Computed values

According to rMS-RPBEl, cubic CaSrBa2 [F-43m] has an electronic density of states near the Fermi level (within about 0.2 eV) of 1.471 states/eV per atom.

According to GAM, YNi4In [F-43m] has an electronic density of states near the Fermi level (within about 0.2 eV) of 0.772 states/eV per atom.

At the HISS level, cubic TlIrFeHf [F-43m] shows a cell volume per atom of 16.3 Å³/atom.

According to r2SCAN meta-GGA, TiO2(B) [C2/m] (+1% uniaxial strain along [010]) has a calculated band gap Eg of 3.15 eV. In experiments on TiO2 (TiO2 (B), C2/m), the band gap is 3.0 eV (n-type).

According to AM05, hexagonal RbBrF2 [P63/mmc] ((0001) plane strained biaxially by -2%) has a cell volume per atom of 27.3 Å³/atom.

At the DFT (PBEsol) level, Zn2Cd3SSe4 [Imm2] (remark: doubtful) shows an average ε∞ of 7.527 and a n∞ (orientational average) of 2.744.

At the SG4 level, L12 InPt3 shows a minimum optical phonon frequency ω_min at the Γ point (imaginary modes negative) of 106.8 cm⁻¹.

According to HSE06 hybrid DFT, rhombohedral Ge7Si3 [R3m] has a calculated smallest direct gap of 1.176 eV.

At the r2SCAN meta-GGA level, orthorhombic Zn3V [Cmcm] shows an electronic density of states near the Fermi level (within about 0.2 eV) of 0.419 states/eV per atom, a spin polarization near the Fermi level of -48.67 %, a maximum atom-resolved spin moment of 1.072 μB and a total energy with respect to the Pm-3m structure of 92.63 meV per atom.

At the HSE06 hybrid DFT level, In3Al3P5As [Cm] shows a formation energy from the elements of -0.51 eV atom⁻¹.

At the DFT-LDA level, triclinic As3P [P-1] shows a minimum optical phonon frequency ω_min at the Γ point (imaginary modes negative) of 17.38 cm⁻¹.

At the DFT (PBEsol) level, Y2CuIn [P4/mmm] shows a basal-plane ρλ of 15.57 10⁻¹⁶ Ω m², a c-axis resistivity–mean free path product of 14.93 10⁻¹⁶ Ω m², a Poisson's ratio (Hill) of 0.293, a longitudinal sound speed in the polycrystalline material of 4.219 km/s, a transverse wave speed cT in a polycrystalline solid of 2.284 km/s and a ΘD (elastic) of 267.4 K.

At the DFT (PBEsol) level, orthorhombic Ta2Zr2SiGe [Imma] ((001) plane strained biaxially by +2%) shows a cell volume per atom of 18.5 Å³/atom.

At the rVV10 level, tetragonal ZnSeO4 [I41/a] (at the lattice parameters of ZnMoO4) (remark: without LO-TO splitting) shows a highest-frequency Γ mode without LO–TO splitting of 698 cm⁻¹.

At the DFT (PBEsol) level, monoclinic W2InScN6 [Pm] ((100) plane strained biaxially by -3%) shows a minimum optical phonon frequency ω_min at the Γ point (imaginary modes negative) of 52.35 cm⁻¹.

According to HISS, K2Na2HfTe4 [C222] (remark: doubtful) has a CBM effective mass of 1.02 m_0.